First-principles data

[DFT (r2SCAN)] Rb3Ag3P2 (R-3m): total magnetic moment per atom = 0.00 μ_B/atom
[DFT (r2SCAN)] AcGa4 (I4/mmm): total magnetic moment per atom = 0.00 μ_B/atom
[DFT (r2SCAN)] GaPd4Mn2Sb (R-3m, rhombohedral): total magnetic moment per atom = 1.11 μ_B/atom
[r2SCAN+rVV10] TiZr2I6 (P21/m, monoclinic): total magnetic moment per atom = 0.00 μ_B/atom
[DFT (r2SCAN)] Rb2Li4Te3 (I4/mmm): total magnetic moment per atom = 0.00 μ_B/atom
[r2SCAN+rVV10] NaH2BCO5 (P21, monoclinic): total magnetic moment per atom = 0.00 μ_B/atom
[r2SCAN+rVV10] CaRa2Cl6 (Fm-3m, cubic): total magnetic moment per atom = 0.00 μ_B/atom
[r2SCANh] GaScLa2O6 (P21/c, monoclinic): total magnetic moment per atom = 0.00 μ_B/atom